First-principles data

crystal & space group & case & theory & remark & result \\
\hline
first transition state in the aqueous cleavage of the Sn-O bond of Sn(OH)3-OGa(OH)2(H2O) (a cluster model of an oxide of In, Ga, Zn or Sn, such as IGZO or ITO) by HF & - & 3 further explicit waters, etchant at 1 mol/L, a path on which the metal first binds the new group; at this point: Sn-F forms & B3LYP-D4/C-PCM & - & Sn-O distance (bond to the leaving group) 2.128 Å; magnitude of the imaginary frequency 65 cm-1; Sn-F distance (forming bond) 3.303 Å; angle between the forming bond and the bond to the leaving group 85 degrees \\
single Re atom on freestanding 1H-MoS$_{2}$ monolayer with two adjacent S column vacancies (four S atoms missing) & - & - & r2SCAN+rVV10 & this method missed its lab check & energy relative to bulk Re (at its deepest site) 2.05 eV; energy relative to bulk Re (at the transition state for passing through) 4.00 eV; energy relative to an adatom on the pristine sheet (at its deepest site) -4.22 eV; energy relative to an adatom on the pristine sheet (at the transition state for passing through) -2.27 eV \\
H-covered Si(111) & - & reaction Si2H6(g) + H* → SiH3* + SiH4(g) (exchange with a surface group; the molecule's Si atom gives one of its own H atoms to the leaving group, and takes the surface's) at a surface Si atom, 1.15 nm² surface cell & transition-state theory on ωB97M-V//r2SCAN+rVV10 & not checked against measurements; a higher saddle may lie on the way & log10 of the rate of crossing the barrier in s⁻¹ (from the gas at 1 Torr, per free site, 400 °C) -8.6; log10 of the rate of crossing the barrier in s⁻¹ (from the gas at 1 Torr, per free site, 600 °C) -6.0; log10 of the rate of crossing the barrier in s⁻¹ (from the gas at 1 Torr, per free site, 800 °C) -4.2; log10 of the rate of crossing the barrier in s⁻¹ (from the gas at 1 Torr, per free site, 1000 °C) -3.0; log10 of the rate constant of crossing the barrier in s⁻¹ (from the adsorbed state, 400 °C) -0.8; log10 of the rate constant of crossing the barrier in s⁻¹ (from the adsorbed state, 600 °C) 2.1 \\
ZrO2 & P42/nmc & interstitial Ag & r2SCAN with HSE06 band edges & a lower state may be missing; less sure for a partly filled d or f shell; an unsure finite-size correction; the host's gap may be too narrow & transition level above valence band (+4/+3) 0.93 eV; transition level below conduction band (+4/+3) 4.78 eV \\
A-lanthanum oxide & - & Gd$_{La}$ center & DD-RSH-CAM & the carriers may be the host's own; a charge may not be stable; a further charge may be stable & highest stable charge 2 e \\
incorporated water (one molecule, as H2O or two hydroxyls) in amorphous In-Ga-Zn-O with [In]:[Ga]:[Zn] = 1:1:2 & - & at a site beside a void where it rests at charge 0 as two hydroxyls, with O bonded to Zn at 1.94 Å, Zn at 2.00 Å, In at 2.35 Å, and O bonded to Zn at 2.05 Å, In at 2.21 Å, Fermi level at the conduction band minimum, against water vapour & HSE06 (relaxed in HSE06) & a learned potential made the glass; not checked against measurements, and a related check on crystals missed; without dispersion; one site in one model; includes a lasting rearrangement of the glass & formation energy (charge 0) -1.46 eV \\
reactant-side complex on the gas-phase pathway from Al(CH$_{3}$)$_{3}$ + Si(OH)(NH$_{2}$)$_{3}$ to Al(OSi(NH$_{2}$)$_{3}$)(CH$_{3}$)$_{2}$ + CH$_{4}$ & - & singlet; second reactant: a molecular model of a silanol on nitride; surface modeled: silicon nitride & PBE0-D3(BJ)//ωB97X-D3(BJ) & not checked against measurements & enthalpy at 298 K relative to the separated reactants -111.1 kJ/mol \\
YAG (Y3Al5O12) & Ia-3d & In on Al's site, on the 16a site with 6 O neighbours at a mean 1.92 Å, with the pure elements as reservoirs & r2SCAN with HSE06 band edges & not checked against measurements & formation energy with Fermi level in mid gap 4.28 eV; most stable charge with Fermi level in mid gap 0.00 e \\
clean tungsten (110) surface & - & reaction MoO2Cl2 → MoOCl2* + O* (dissociative adsorption), 1.13 nm² surface cell & RPBE//r2SCAN+rVV10 & r2SCAN+rVV10 missed its lab check on barriers; a barrierless path may exist; a higher saddle may lie on the way; a lower path may exist; a structure isn't fully relaxed; the saddle covers only a later part of the step & activation barrier (from the start of the path) 0.02 eV; transition-state energy (relative to the separated reactants) -2.75 eV; reverse barrier 0.16 eV \\
θ-tantalum nitride & - & (F$_{N}$–V$_{N}$) defect complex, in the lowest-lying minimum on its diffusion path & RPBE & a rival form or path lies close; a doubtful electronic state; not checked against measurements & lowest principal value of the elastic dipole (positive if it expands the crystal) 1.6 eV; middle principal value of the elastic dipole (positive if it expands the crystal) 7.9 eV; highest principal value of the elastic dipole (positive if it expands the crystal) 14.7 eV \\
WO$_{2}$_ads → WO_ads + O_ads on silicon-terminated tetragonal WSi$_{2}$(112) & - & - & harmonic transition-state theory on r2SCAN+rVV10//rev-vdW-DF2 & the same calculation in rev-vdW-DF2 missed its lab check on barriers & log10 of the reaction probability per collision from the gas (300 °C) 0.0 \\
gaseous GeHMe & - & name: hydrido(methyl)germanium & binary-encounter-Bethe (BEB) theory on Hartree-Fock orbitals with an ωB97M-V threshold & not checked against measurements & total electron-impact ionization cross section at 10 eV 0.344 Å²; total electron-impact ionization cross section at 12 eV 0.962 Å²; total electron-impact ionization cross section at 15 eV 1.98 Å²; total electron-impact ionization cross section at 20 eV 3.79 Å²; total electron-impact ionization cross section at 30 eV 6.04 Å²; total electron-impact ionization cross section at 50 eV 7.43 Å² \\